NdNiSb2 (neodymium nickel antimonide) (space group P4/nmm, no. 129) by HSE06 hybrid DFT => calculated bandgap energy 0.0 eV
GaZr4PN2(11-20) surface (space group P-6m2, no. 187), 5.0 Å thick film by HSE06 hybrid DFT => calculated bandgap energy 0.0 eV
scheelite VLuO4(101) surface, 9.0 Å thick film by HISS => calculated bandgap energy 5.5 eV [experimental value: bulk VLuO4 (I41/amd): band gap 3.8 eV (single crystal)]
Nb2TiVO8 (niobium titanium vanadium oxide) (space group Cmmm, no. 65), (100) slab, 9.9 Å thick film by HSE06 hybrid DFT => calculated bandgap energy 0.0 eV
Ca-Mg-Zn compound Ca2Mg4Zn (space group R-3m, no. 166), (0001) slab, 22.2 Å thick film by PBEsol+D3(BJ) => calculated bandgap energy 0.0 eV
ZrWMoS6 (zirconium tungsten molybdenum sulfide) (space group Cm, no. 8), two-dimensional crystal, 2L by HSE06+D3 => calculated bandgap energy 0.8 eV
Sc2LaNO2(11-20) surface (space group P-3m1, no. 164), 4.8 Å thick film by HSE06 hybrid DFT => calculated bandgap energy 0.0 eV
Au3Cu2Ge (gold copper germanide) (space group P4/mmm, no. 123), (110) slab, 8.8 Å thick film by DFT-LDA => calculated bandgap energy 0.0 eV
MgCu2TiS4 (magnesium copper titanium sulfide) (space group I-4, no. 82) by r2SCAN meta-GGA => calculated bandgap energy 1.1 eV
Nb-Mo-Cr compound Nb4Mo3Cr (space group P4/mmm, no. 123), (110) slab, 4.5 Å thick film by HSE12 => calculated bandgap energy 0.0 eV
BaPdGe2 (barium palladium germanide) (space group R-3m, no. 166) by vdW-DF3-opt1 => calculated bandgap energy 0.0 eV
CoNi2Al2 (space group R-3m), (0001) surface, 9.7 Å film by HSE06 hybrid DFT => calculated bandgap energy 0.0 eV